DFT results

Calculations on Ga at the Ge position (site 1 of 2) in HfTiGe₂O₈ [I4̄m2] (sublattice concentration 1/4) with SCAN yield a net spin magnetisation per cell of 1 μ_B and a highest spin magnetic moment among all atomic sites of 0.116 μ_B.

With PBEsol, we obtain for ordered Cd₀.₂₅Zn₀.₇₅O [Pm] a cell volume per atom of 12.9 Å³ per atom.

With PW91, we obtain for KNaLa₂Sn₄O₁₂ [Pmm2] (remark: doubtful) a hole effective mass (harmonic mean over directions) of 1.918 m_e.

Calculations on YNiC₂ [Amm2] with r²SCAN yield an E_form of -0.51 eV/atom.

Calculations on the (110) surface of MnPtSb [F-43m] (6.6 Å film) with BLYP (remark: doubtful) yield a N(E) within ~0.2 eV of EF of 0.318 states/eV per atom and a degree of spin polarisation around EF of 49.01 %.

With rVV10, we obtain for AuGa(001) surface [Pnma] (slab thickness = 9.5 Å) a WF of 4.43 eV.

With PBEsol, we obtain for a neutral missing Nb atom in schiavinatoite (BNbO₄) (cell size N_atoms = 36) a mean radial shift ⟨Δr⟩ of the defect's first neighbours (negative if inward) of 0.098 angstrom and a largest atomic shift in the host crystal of 0.105 angstrom.

With PBEsol, we obtain for NaCl-type BaTe a computed minimum vertical band gap of 1.789 eV.

Calculations on a sheet of GeBiSbTe4 [C2/m] (2 layers) with rev-vdW-DF2 yield a ⟨dNN⟩ of 2.972 angstrom, a vertical height h between the lowest and highest atoms of 24.86 angstrom and a mean interlayer distance of 13.88 angstrom.

With LDA, we obtain for P at the As position (5-fold site) in HfZrAs₃Se [Cmm2] (+3% biaxial strain in the (110) plane (indexed on the ordered cell), 1 in 12) a N(E) within ~0.4 eV of EF of 0.232 states/eV per atom.

With rev-vdW-DF2, we obtain for WOSe [P6̄m2] a compression modulus of 74 GPa.

With PBEsol, we obtain for Gd at the Ga position in alpha-Ga₂O₃ (sublattice concentration 1/16) a substitutional energy of -2.71 eV.